Simulation summary

Si(110):H (1 H per top Si), etch step (*Si)(*SiH)2SiH + HF(g) + H2O(g) → (*Si)(*SiH)2SiF + H2(g) + H2O(g) (HF replacing H, with H2O as the proton's relay), 1.25 nm² cell
functional: HSE06-D3(BJ)//r²SCAN+rVV10
remark: not checked against measurements
ΔE<sub>ads</sub> of the co-adsorbed reactant pair (negative if favorable): -0.65 eV
ΔE<sub>rxn</sub> with reactants and products at infinite separation: -0.83 eV
energy of the adsorbed products relative to the separated reactants: -1.11 eV
desorption energy E<sub>des</sub> of both gas-phase products: 0.28 eV

OH-covered amorphous SiO<sub>2</sub> (4.1 nm⁻²), etch step (*O)3Si(OH) + HF(g) + H2O(g) → (*O)3SiF + H2O(g) + H2O(g) (HF replacing OH, with H2O as the proton's relay), at a site where one Si atom starts bonded to O at 1.59, O at 1.61, O at 1.64, O at 1.65 Å, 1.45 nm² cell
functional: rev-vdW-DF2//r²SCAN+rVV10
remark: not checked against measurements; one patch of a glass that a learned potential made; one site of one small amorphous model; the surface is metastable, as it has a lower form
pre-reaction coadsorption energy of both molecules, negative when bound: -1.32 eV
ΔE (separated reactants → separated products): -0.24 eV
reaction energy before product desorption, relative to the separated reactants: -0.77 eV
desorption energy of the two gaseous products together: 0.53 eV

NH<sub>2</sub>/NH-terminated β-Si<sub>3</sub>N<sub>4</sub>(0001) (6.0 NH<sub>2</sub>/nm², 6.0 NH/nm²), etch step (*N)2(*NH)SiBr + HF(g) + H2O(g) → (*N)2(*NH)SiF + HBr(g) + H2O(g) (HF replacing Br, with H2O as the proton's relay), 1.50 nm² cell
functional: HSE06-D3(BJ)//r²SCAN+rVV10 with a CCSD(T) cluster correction
remark: not checked against measurements
ΔE<sub>ads</sub> of the co-adsorbed reactant pair (negative if favorable): -1.05 eV
ΔE<sub>rxn</sub> with reactants and products at infinite separation: -0.50 eV
energy of the adsorbed products relative to the separated reactants: -1.16 eV
desorption energy E<sub>des</sub> of both gas-phase products: 0.66 eV

Si<sub>0.5</sub>Ge<sub>0.5</sub>(100) fully covered by OH–Si–Ge–H dimers, with the adsorbates on alternating sides of the row, etch step (*Ge)(*GeH)(*Si)Si(OH) + HF(g) + HF(g) → (*Ge)(*GeH)SiF(OH) + *SiH + HF(g) (HF breaking the Si-Si back bond, with a second HF as the proton's relay), at the Si that starts bonded to O at 1.66, Si at 2.36, Ge at 2.40 and Ge at 2.47 Å, whose 2.36 Å bond breaks, 1.22 nm² cell
functional: RPBE//r²SCAN+rVV10
remark: not checked against measurements; one random arrangement of the alloy
ΔE<sub>ads</sub> of the co-adsorbed reactant pair (negative if favorable): -0.70 eV
ΔE<sub>rxn</sub> with reactants and products at infinite separation: -0.43 eV
reaction energy from separated reactants to separated products at the most favorable site found: -0.56 eV
energy of the adsorbed products relative to the separated reactants: -0.64 eV